DFT results

When a 2D sheet of ordered GeS0.5Se0.5 (P2_1/m) (3-layer) is calculated with WC, the electron effective mass m* is 0.31 m_e.

When the (111) surface of VPt3 (Pm-3m) (4.5 Å film) is calculated with LDA, the electronic DOS in a window of about ±0.2 eV centered on the Fermi energy is 1.041 states/eV per atom and the maximum site-projected spin moment is 0.000 μB.